Simulation summary

## Cu2O(AsO4) [Pnnm]
HSE06 results
size of the largest magnetic moment inside any copper atomic sphere: 0.57 μB